Q: What does PBEsol give for rhombohedral Rb2KAu3Bi2 (space group R-3m) (P = 2 GPa) (remark: without LO-TO splitting)?
A: The highest optical phonon frequency at Γ is 166 cm-1.